First-principles data

RbCsSbF5 (Amm2, no. 38), biaxially strained by -0.8% in the (100) plane
functional: DFT (r2SCAN)
εs: 7.2

AuK2H5 (I4mm, no. 107)
functional: DFT (r2SCAN)
εs: 5.9

Zn2TeSe (Cm), +2.4% biaxial strain in the (001) plane, other dimensions held
functional: DFT (PBEsol)
remark: doubtful
εs: 10.2

AlNaPH (P6_3mc, no. 186)
functional: DFT (r2SCAN)
εs: 9.3